First-principles data

At the GGA-PBEsol level, Au₂LiSn₃Sr₃ (space group R32, no. 155) shows a volume of 26.2 Å³ per atom.
At the GGA-PBEsol level, GaS₂Sb (space group R-3m, no. 166) shows a volume of 21.2 Å³ per atom.